Simulation summary

We ran HSE06 on tungsten incorporated on the silicon sublattice (W_Si) in 3C-silicon carbide [F-43m] (μ_tot(q = +2) = 0 μB, μ_tot(q = +1) = 1 μB) (remark: such barriers missed their lab check, and real ones can be far lower) and found that its Marcus capture barrier (electron capture at charge +2) is 0.49 eV, its classical capture barrier from the configuration-coordinate curves (hole capture at charge +1) is 0.47 eV and its Marcus capture barrier (hole capture at charge +1) is 0.47 eV.